Crystal; Space group; Case; Method; Remark; Calculated energy band gap [eV]; measured
ordered GeSe0.5S0.5; -; 2D form; GGA-PBEsol; -; 1.1; -
InGaAl2P3As; Pm; -; PBE+D3; -; 1.2; -
(10-10)-oriented Pb3STe2 surface; P-3m1; 15.6 Å slab; GGA-PBEsol; -; 0.5; -
ScInN2; Pmmn; (010) surface, 9.2 Å film; r²SCAN; -; 1.7; -
(11-20)-oriented ordered Cd0.75Zn0.25Se surface; P3m1; 6.3 Å slab; HSE06@PBE; -; 2.7; -
LaTaO4; P2/c; -; LDA; -; 3.9; -
Bi2PV3C6; -; 2D form; HSEsol; -; 0.9; -
BAs; P63/mmc; 2D form, number of layers: 3; rev-vdW-DF2; doubtful: the gap is so narrow that the bands may be crossed or inverted; 0.1; bulk BAs (cubic, F-43m): band gap = 1.81 eV
(100)-oriented MoAs2 surface; C2/m; 11.9 Å slab; GGA-PBEsol; -; 0.0; bulk MoAs2 (C2/m): band gap = 0 eV (a metal, no gap)
(010)-oriented Zr3WRu2Si3 surface; Amm2; 17.7 Å slab; r²SCAN; -; 0.0; -
Zr2GeSiO8; Pm; -; GGA-PBEsol; -; 2.3; -
(010)-oriented HgZn5Te6 surface; Cm; 13.0 Å slab; r²SCAN; -; 1.7; -